At the r²SCAN on PBEsol geometries level, randomly distributed substitutional W on Ir sites in iridium in No. 225 (2.9 per 100 lattice sites) shows a density of states at the Fermi level of 0.83 states/(eV atom).
According to r2SCAN, a Zn atom (bonded to 4 O; 3.79 Å from the defect) at interstitial H (charge +1; as a hydroxyl; nearest metals Zn at 2.2 Å, Ga at 2.3 Å, Zn at 2.4 Å, Zn at 2.6 Å and Ga at 2.6 Å) in amorphous ternary oxide containing gallium and zinc in a mole ratio of 1 to 1 (remark: such values missed their lab check; a learned potential made the glass) has a C_Q(⁶⁷Zn) of 13.4 MHz and a η (EFG) of 0.46.